DFT results

At the DFT-PBEsol level, MgCdSn2O6 [R3] shows an elastic tensor component C13 of 84.45 GPa, an elastic tensor component C33 of 186.6 GPa and an elastic tensor component C44 of 48.90 GPa.

According to DFT-PBE, the (10-10) surface plane of AuCdSn2 [P-3m1] (d_slab = 11.7 Å) has an E_vac − EF of 4.03 eV.

According to DFT (LDA), the (010) surface plane of TiGeSi [Fdd2] (d_slab = 6.4 Å) has a density of states N(E) averaged over approximately EF ± 0.2 eV of 0.994 states/eV per atom.

According to DFT-PBEsol, the (10-10) surface plane of L11 NiCu (d_slab = 5.0 Å) has a density of states N(E) averaged over approximately EF ± 0.2 eV of 1.119 states/eV per atom, a spin polarization near EF of -60.35 % and a largest single-site spin moment (m_max) of 0.601 μB.

At the RPBE+D3 level, Pb substituting for Al (site 2 of 3) in Al3GaO6 [R3] (1 in 12) (remark: doubtful: it includes the strain energy of another functional's geometry) shows a substitutional energy of 7.73 eV.

At the PBEsol+D3(BJ) level, the (11-20) surface of BeZn2SSe2 [P3m1] (9.5 Å film) (remark: doubtful: it includes the strain energy of another functional's geometry) shows a surface energy σ of 0.57 J/m^2.

At the DFT-PBE level, the (11-20) surface plane of NiZnSe2 [R-3m] (d_slab = 3.6 Å) shows a density of states N(E) averaged over approximately EF ± 0.2 eV of 1.186 states/eV per atom.

At the EAM (force field) level, CoNi [R-3m] shows a cell volume per atom of 11.0 Å^3/atom.